Computed values

Calculations on the band of the O-H stretch of OH bonded to Hf (one mode per cell) at the reacting site after the step Hf-O-H* + ZrCl4 → Hf-O-ZrCl3* + HCl (earlier: HfCl4 binds at O-H and loses Cl as HCl, then H2O replaces the grafted group's Cl with OH, releasing HCl (three times)) on alpha-cristobalite SiO2 (101) surface carrying 4.9 × 10¹⁴ single silanols/cm² (in-plane cell area of 1.6 nm²) with PBEsol (remark: the product may have lower forms) yield an average length of the stretching bonds of 0.969 Å.
Calculations on the band of the Si-Si stretch of SiH3 bonded to Si (mixed with the Si-Si stretch of SiH2 bonded to two Si; motion of the slab's own bonds; one mode per cell) at the reacting site after the step Si2H6(g) → Si2H5* + H* (at an adatom and the nearest rest atom (bare Si and bare Si)) on clean Si(111)-2×2 with adatoms (in-plane cell area of 1.5 nm²) with r2SCAN+rVV10 (remark: the product may have lower forms) yield an average length of the stretching bonds of 2.342 Å, a Cartesian IFC between the bonded atoms in the bond direction of 9.4 eV/Å² and a contribution of the assigned motion to the band of 49 %.